Y2PdGe(110) surface (P2_1/m), 10.0 Å thick film by r2SCAN+SOC → density of states within about 0.2 eV of the Fermi level 0.742 states/eV per atom
Pt2Ni5Ga2 (C2/m) by PBEsol → density of states within about 0.2 eV of the Fermi level 1.137 states/eV per atom
ScPtSn(10-10) surface (P6_3mc), 7.8 Å thick film by r2SCAN → density of states within about 0.2 eV of the Fermi level 0.701 states/eV per atom
Sr2PdAg(010) surface (P2_1/m), 4.6 Å thick film by PBEsol (remark: doubtful) → density of states within about 0.2 eV of the Fermi level 0.633 states/eV per atom
LaAuGe, (11-20) thin film, ~9 Å thick, indexed on the ordered crystal's axes, outermost Au replaced by Cd by HISS → density of states within about 0.2 eV of the Fermi level 0.781 states/eV per atom
CuZnBi (Cmcm) by r2SCAN+D3(BJ) → density of states within about 0.2 eV of the Fermi level 0.260 states/eV per atom
Rh6CoPt2(100) surface (C2/m), 5.4 Å thick film by r2SCAN → density of states within about 0.2 eV of the Fermi level 1.125 states/eV per atom, spin polarisation near the Fermi level -24.36 %, largest spin moment on one atom 2.382 μB
PdAuIn2(110) surface (P4/mmm), 9.4 Å thick film by r2SCAN → density of states within about 0.2 eV of the Fermi level 0.369 states/eV per atom
Ta2RuSi2 (C2/m) by HSE06 → density of states within about 0.2 eV of the Fermi level 0.319 states/eV per atom
PdCu4Zn5, (110) thin film, around 8 angstroms thick, outermost zinc swapped out for aluminum by SG4 (remark: doubtful) → density of states within about 0.2 eV of the Fermi level 0.282 states/eV per atom
Zr4RhGa(100) surface (I422), 9.9 Å thick film by HSE12 → density of states within about 0.2 eV of the Fermi level 0.536 states/eV per atom
Hf4IrAs(101) surface (P4/mcc), 8.4 Å thick film by r2SCAN → density of states within about 0.2 eV of the Fermi level 0.829 states/eV per atom
Au2Al (Fm-3m) by HSE03 → density of states within about 0.2 eV of the Fermi level 0.302 states/eV per atom, mean Fermi velocity 14.59 10⁵ m/s
Ni4Cu3Al(100) surface (I4/mmm), 7.2 Å thick film by HSE06 → density of states within about 0.2 eV of the Fermi level 0.319 states/eV per atom
MoPt2(001) surface (Immm), 16.5 Å thick film by r2SCAN+rVV10 → density of states within about 0.2 eV of the Fermi level 0.766 states/eV per atom
Hf2Pd2Au(110) surface (Cmcm), 9.3 Å thick film by OFR2 → density of states within about 0.2 eV of the Fermi level 0.632 states/eV per atom
MoIr2Al(110) surface (P4/mmm), 4.0 Å thick film by rev-vdW-DF2 → density of states within about 0.2 eV of the Fermi level 0.974 states/eV per atom
Y2PtGa2, (010) thin film, thickness: approx. 8 Å, indexing: ordered cell by r2SCAN → density of states within about 0.2 eV of the Fermi level 0.564 states/eV per atom
La2Pt6Zn(0001) surface (P-3m1), 6.1 Å thick film by PBEsol → density of states within about 0.2 eV of the Fermi level 0.337 states/eV per atom
HfPdSi(010) surface (P2_1/m), 7.8 Å thick film by mBEEF → density of states within about 0.2 eV of the Fermi level 0.503 states/eV per atom
RhNiP (P4/nmm) by r2SCAN+rVV10 → density of states within about 0.2 eV of the Fermi level 0.121 states/eV per atom
ScIrGa2 (P21/m), (001) surface, 14.4 Å film by r2SCAN → density of states within about 0.2 eV of the Fermi level 0.521 states/eV per atom
V2CrCo (P4/mmm) by PBEsol+SOC → density of states within about 0.2 eV of the Fermi level 1.028 states/eV per atom, largest spin moment on one atom 0.776 μB, largest orbital moment on one atom, in size 0.030 μB
BaMgAuGa2 (Imm2), (100) surface, 4.5 Å film by HISS+SOC → density of states within about 0.2 eV of the Fermi level 0.363 states/eV per atom
Ca3Mg2In3(010) surface (Immm), 12.3 Å thick film by r2SCAN+D3(BJ)-ATM → density of states within about 0.2 eV of the Fermi level 0.576 states/eV per atom
ScInMnSe3(110) surface (Cmcm), 7.4 Å thick film by PBEsol (remark: not the ground state) → density of states within about 0.2 eV of the Fermi level 0.266 states/eV per atom, spin polarisation near the Fermi level -33.13 %, largest spin moment on one atom 3.950 μB
MoNiCu(11-20) surface (P-6m2), 6.1 Å thick film by r2SCAN → density of states within about 0.2 eV of the Fermi level 1.152 states/eV per atom
Hf6PdGa2 (P-62m), (10-10) surface, 6.7 Å film by LDA → density of states within about 0.2 eV of the Fermi level 1.268 states/eV per atom
Co2Pd2Ni(11-20) surface (R3m), 3.9 Å thick film by PBEsol → density of states within about 0.2 eV of the Fermi level 1.291 states/eV per atom, spin polarisation near the Fermi level -69.60 %, largest spin moment on one atom 2.035 μB
NbSn2(100) surface (I4/mcm), 10.3 Å thick film by r2SCAN+rVV10 → density of states within about 0.2 eV of the Fermi level 0.872 states/eV per atom
Nb8Fe(001) surface (Fmmm), 13.6 Å thick film by HSEsol → density of states within about 0.2 eV of the Fermi level 0.858 states/eV per atom
Y4Sc3(101) surface (I4/mmm), 3.4 Å thick film by PBEsol → density of states within about 0.2 eV of the Fermi level 3.432 states/eV per atom